Calculated properties

Task: estimate the PBEsol (partly with r²SCAN force constants) + T-matrix and Boltzmann transport result for iron in an interstitial position in cubic BAs [F4̄3m, #216] (q = +1, 2S = 3, no scattering by free electrons or holes) (remark: the same calculation in r2SCAN missed its lab check on dopants that give free carriers; leaves out scattering by the defect's spin or reorientation; rough, as its electronic state depends on the k-points; sensitive to a small gap between the defect's levels).
Answer: lattice thermal conductivity at 300 K (1e17 defects/cm³) 1220 W/(m K), lattice thermal conductivity at 300 K (1e18 defects/cm³) 1010 W/(m K), lattice thermal conductivity at 300 K (1e19 defects/cm³) 433 W/(m K), lattice thermal conductivity at 300 K (1e20 defects/cm³) 133 W/(m K) and lattice thermal conductivity at 300 K (1e21 defects/cm³) 56.0 W/(m K)

Q: What does DFT (r2SCAN) give for Al₀.₇₅Sc₀.₂₅N (wurtzite), Hf content 6.25% of cation sites, compensating cation vacancies 2.08% of cation sites ((0001) film with ε_xx = ε_yy = +1% in the film plane, one Al₃₂Sc₁₂Hf₃N₄₈ SQS supercell, all dipoles reversed together via the layered hexagonal structure) (remark: the same calculation in r2SCAN+rVV10 missed its lab check; real films switch at far lower fields)?
A: The intrinsic coercive field from the path's steepest slope (forward) is 17.2 MV/cm and the intrinsic coercive field from the path's steepest slope (backward) is 16.6 MV/cm.

Task: estimate the ωB97M-V/SMD//B3LYP-D4 result for Si-N cleavage by F⁻(aq) + NH₄⁺(aq) in Si(NHSiH₃)₂(NH₂)-NHSiH₃ (SiN cluster model) (associative route in 1 M pre-associated etchant with 3 extra explicit solvent waters) (remark: this method missed its lab check; in ωB97M-V/SMD it lies below a neighboring minimum, so is no barrier from that side).
Answer: Gibbs energy of the second transition state relative to the separated reactants (H transfer, 25 °C) 32.8 kJ/mol

Q: What does RPBE//r²SCAN+rVV10 give for the reaction Zr* + F* + HCOOH(g) → Zr(HCOO)* + HF(g) at the added Zr atom (originally bonded to 6 F) on β-ZrF₄(100) carrying one extra ZrF₄ formula unit (cell area 1.54 nm²) (remark: not checked against measurements)?
A: The reaction energy of the ligand's uptake is 0.40 eV.

Q: What does DFT (r2SCAN) give for Na on Rh's site in RhAl [Pm-3m] (rich limits set by the pure elements or spontaneous vacancies, ignoring other compounds) (remark: not checked against measurements)?
A: The solution energy (Rh-rich, Na from bulk Na) is 3.65 eV and the solution energy (Al-rich, Na from bulk Na) is 1.87 eV.

Task: estimate the DFT (r2SCAN) result for an O atom (bonded to 3 In and 1 Ga; 2.94 Å from the defect) at interstitial H (charge +1; as a hydroxyl; nearest metals In at 2.6 Å, In at 2.6 Å, In at 2.8 Å, Ga at 2.8 Å and Ga at 3.0 Å) in amorphous In-Ga oxide (In:Ga = 2:1) (remark: such values missed their lab check; a learned potential made the glass).
Answer: quadrupole coupling C_Q of ¹⁷O -2.64 MHz and field-gradient asymmetry η 0.87

Q: What does transition-state theory on PBEsol with r²SCAN+rVV10's prefactor give for a single Re adatom on Ag(111) (remark: the same calculation in r2SCAN+rVV10 missed its lab check on barriers; only a scale, as the barrier is under 3 kT)?
A: The rate per path of hopping in the easiest direction (25 °C) is 1.7e+11 s⁻¹, the rate per path of hopping in the easiest direction (100 °C) is 2.4e+11 s⁻¹, the rate per path of hopping in the easiest direction (250 °C) is 3.7e+11 s⁻¹ and the rate per path of hopping in the easiest direction (400 °C) is 4.7e+11 s⁻¹.

Q: What does r²SCAN on r²SCAN+rVV10 geometries give for a C atom (bonded to H and 2 C; C-C 1.39 to 1.41 Å; one of 2 alike) of adsorbed HfCp(NMe2)3 (with a ligand detached from its metal) on bare AlN(10-10) (coverage 0.59 per nm²) (remark: partly dissociated, with a bond stretched by over 18%; at best metastable, as a reacted form is lower)?
A: The Bader charge of C (ground state) is -0.10 e, the Bader charge of C (with the core hole, counting its charge) is -1.22 e, the adsorbate's gain of Bader electrons with the core hole (which overstates the charge transfer) is 0.22 and the range of the initial-state C 1s shifts over the like atoms (highest less lowest) is 0.07 eV.

Task: estimate the DFT (r2SCAN) result for substitutionally Br-doped w-CdS (P6_3mc), Br on 6.25% of the S sites, 1.2×10²¹ cm⁻³ (neutral dopant superlattice, r2SCAN+rVV10 cell parameters of the undoped host) (remark: the same calculation in HSE06 missed its lab check).
Answer: change from spin-orbit coupling in the optical effective mass (undoped host with as many electrons in rigid bands) 0.0 %

Q: What does RPBE give for the F impurity in the Σ = 7 (0001) twist grain boundary of hcp ruthenium (0.75 solutes per nm² of boundary) (remark: the same calculation in r2SCAN missed its lab check)?
A: The segregation energy from its most stable site in bulk Ru (negative if bound) (most stable site) is -1.51 eV.

Task: estimate the DFT (r2SCAN) result for an O dangling bond (backed by one Si) with added H near the interface of SiO2 on Si(001) under 1.5% biaxial compression (5.4 Å into the amorphous SiO2 from interface 1) (remark: one site in one model; this method missed its lab check).
Answer: O-H bond length (charge state 0) 0.963 Å, harmonic O-H stretch wavenumber (charge state 0) 3771 cm-1, anharmonic O-H stretch wavenumber (charge state 0) 3575 cm-1, harmonic O-D stretch wavenumber (charge state 0) 2745 cm-1 and anharmonic O-D stretch wavenumber (charge state 0) 2641 cm-1

Task: estimate the HSE06-D3(BJ)//r²SCAN+rVV10 with a ωB97M-V cluster correction result for the etch step (*Ge)SiBr3 + H(g) → *Ge• + SiHBr3(g) (H• breaking the last Si-Ge back bond, from the Si side) on Ge(111), with one H on each top Ge atom (1.25 nm² cell) (remark: not checked against measurements).
Answer: reaction energy (from the separated reactants to the separated products) -0.78 eV, reaction energy (from the separated reactants to the adsorbed products, before desorption) -1.30 eV and desorption energy of the gaseous product 0.52 eV

Task: estimate the RPBE on r²SCAN geometries result for hafnium diffusion by exchange with a vacancy in Os [P6₃/mmc, #194] (Os-site substitutional–vacancy pair, vacancy also on the Os site) (remark: the same calculation in r2SCAN missed its lab check on differences between solutes).
Answer: activation energy of diffusion with equilibrium vacancies 5.63 eV and activation energy of diffusion at a fixed vacancy concentration 2.55 eV

Task: estimate the r²SCAN on r²SCAN+rVV10 geometries result for an N atom (in a molecule with no bond to the surface; bonded to N and C) of intact adsorbed benzotriazole on trimethylsilylated α-cristobalite SiO₂(101) (2.4 OSiMe3/nm², 2.4 OH/nm²) (θ = 0.61 nm⁻²) (remark: one of several forms of this termination).
Answer: Bader charge of N (ground state) -0.59 e, Bader charge of N (with the core hole, counting its charge) -0.71 e and adsorbate's gain of Bader electrons with the core hole (which overstates the charge transfer) 0.09

Q: What does r²SCAN ΔSCF give for a complex of substitutional lithium on the magnesium site and substitutional scandium on the magnesium site in rock-salt MgO (charge 0, atom: Sc with 6 O at 2.06 to 2.15 Å, part of the defect) (remark: such values missed their lab check, which had only other elements)?
A: The core-level Sc 2p binding-energy shift (relative to Sc on Mg's site at charge +1) is -0.48 eV, the initial-state part of the Sc 2p shift (relative to Sc on Mg's site at charge +1) is -0.48 eV and the final-state (screening) part of the Sc 2p shift (relative to Sc on Mg's site at charge +1) is 0.00 eV.

Q: What does harmonic transition-state theory on rev-vdW-DF2 give for the reaction Rh(CH2CHCHCH2)(Cp)* → Rh(CH2CHCHCH2)* + (Cp)* on Rh(111) precovered with 7.6 CO per nm² (A = 1.57 nm²) (remark: this method missed its lab check on clean surfaces' barriers; may be too fast, as any rise to the separated fragments isn't counted)?
A: The log10 of the reaction probability per collision from the gas (300 °C, if the layer doesn't block it) is 0.0.

Task: estimate the r²SCAN+rVV10//rev-vdW-DF2 result for the reaction Ir(CH2CHCH2)2* + O* → Ir(CH2CHCH2)(CH2CCH2)* + OH* on Ir(111) (remark: the same calculation in rev-vdW-DF2 missed its lab check).
Answer: activation barrier from the separately adsorbed reactants 1.26 eV

Task: estimate the optB88-vdW//rev-vdW-DF2 result for the reaction Al(Me-amd)(C2H5)* → Al(Me-amd)* + C2H5* on Al/Cu-terminated θ-CuAl2(101) (Me-amd: N,N'-dimethylacetamidinate) (remark: the same calculation in rev-vdW-DF2 missed its lab check).
Answer: activation barrier from the adsorbed reactant 0.70 eV

Q: What does transition-state theory with Eckart tunneling on CCSD(T)//ωB97X-D3(BJ) (ωB97X-V for some structures) give for the protonolysis reaction WH₂(O)F₂(g) + H₂(g) → WH₃(O)F(g) + HF(g) (remark: the same calculation in ωB97M-V missed its lab check on rates; its basis overbinds saddles with such heavy atoms, so the barrier is probably too low)?
A: The log10 of the rate constant in cm³ molecule⁻¹ s⁻¹ (100 °C, high-pressure limit) is -27.6, the log10 of the rate constant in cm³ molecule⁻¹ s⁻¹ (200 °C, high-pressure limit) is -24.3, the log10 of the rate constant in cm³ molecule⁻¹ s⁻¹ (300 °C, high-pressure limit) is -22.2 and the log10 of the rate constant in cm³ molecule⁻¹ s⁻¹ (400 °C, high-pressure limit) is -20.7.

Task: estimate the binary-encounter-Bethe (BEB) theory on Hartree-Fock orbitals with an ωB97M-V threshold result for gaseous Se(SiMe3) (name: (trimethylsilyl)selenium) (remark: this method missed its lab check).
Answer: peak total electron-impact ionization cross section 15.9 Å²

Task: estimate the PBEsol on HSE06 geometries result for substitutional strontium on the gallium site in beta-Ga₂O₃ (charge +2, spin 3/2, on the Ga site with 6 O at a mean 2.00 Å, about Cs symmetry, nucleus: O with 3 Ga at 1.92 to 2.07 Å, 5.18 Å from the atom with the most spin) (remark: a lower, rearranged state exists; a state with opposed spins is lower; the ground state is unsure).
Answer: isotropic ¹⁷O hyperfine coupling a -17.1 MHz, axial ¹⁷O hyperfine coupling b (A∥ = a + 2b) -20.2 MHz, quadrupole coupling eQVzz/h of ¹⁷O -1.87 MHz and net spin on the atom (in its Voronoi cell) 0.388 electrons

Task: estimate the LAK with a full core hole on r²SCAN geometries result for an O atom (of a hydroxyl; neighbours Ga at 1.97 Å (which has 5 O), Ga at 1.99 Å (6 O); H at 0.970 Å; 0.97 Å from the defect) at interstitial H (charge +1; as a hydroxyl; nearest metals Ga at 2.5 Å, Ga at 2.5 Å, Ga at 2.7 Å, Ga at 3.3 Å and Ga at 3.5 Å) in In-Ga-O in the amorphous phase (In:Ga at. ratio 1:2) (1 eV line broadening, absolute energy scale set by the measured peak of ZnO) (remark: such values missed their lab check; a learned potential made the glass).
Answer: onset of the O K-edge absorption (where the cross-section reaches 0.25 Mb) 534.00 eV, centroid of the O K-edge absorption (over 528 to 548 eV) 539.58 eV, peak energy of the O K-edge absorption (1st of 2 peaks) 536.2 eV and peak energy of the O K-edge absorption (2nd of 2 peaks) 541.1 eV

Q: What does DFT (r2SCAN) give for an In atom (bonded to 6 O; 3.96 Å from the defect) at interstitial H (charge +1; as a hydroxyl; nearest metals Ga at 2.4 Å, In at 2.6 Å, Ga at 2.6 Å, In at 2.9 Å and In at 2.9 Å) in amorphous InGaZnO_x (In/Ga/Zn molar ratio 3/1/1) (remark: not checked against measurements; a learned potential made the glass; without the cell's charged background, about 0.2 eV higher per unit of positive charge; with the core hole its sign may differ)?
A: The initial-state In 1s binding-energy shift (relative to its element's mean in the defect-free film) is -0.11 eV and the initial-state In 1s binding-energy shift (relative to the same atom without the defect) is 0.12 eV.

Q: What does transition-state theory on r²SCAN+rVV10 give for the reaction Ge-S + HCl → Ge-Cl + H-S of one molecule with one Ge-S bond in amorphous GeS₂ network (attack on Ge bonded to 4 S, cleaving one typical 2.21 Å bond to S that bridges 2 Ge at 98°) (remark: not checked against measurements; a learned potential made the glass; leaves out any barrier to the bond's final parting; no tunnelling or back reaction)?
A: The log10 of the prefactor in s⁻¹ (including the zero-point term, 25 °C) is 13.4, the log10 of the rate constant in s⁻¹ (once the molecule is beside the bond, 400 °C) is 6.3, the log10 of the rate per bond in s⁻¹ (in equilibrium with the gas at 1 bar, 400 °C) is -2.8, the log10 of the prefactor in s⁻¹ (including the zero-point term, 400 °C) is 13.1, the log10 of the rate constant in s⁻¹ (once the molecule is beside the bond, 900 °C) is 9.1 and the log10 of the rate per bond in s⁻¹ (in equilibrium with the gas at 1 bar, 900 °C) is 1.0.